Computed values

[rev-vdW-DF2] Q³ α-cristobalite SiO2(101) surface (4.9 SiOH nm⁻²), band of the O-H stretch of hydrogen-bonded OH bonded to Si (one mode per cell) at the reacting site after the step O-SiMe3* + InMe3 → O-InMe2* + SiMe4 (earlier: SiMe3(NMe2) binds at O-H and loses NMe2 as HNMe2), lateral cell size 1.6 nm² (remark: such values missed their lab check in r2SCAN+rVV10; the product may have lower forms): harmonic frequency ω = 3274 cm^-1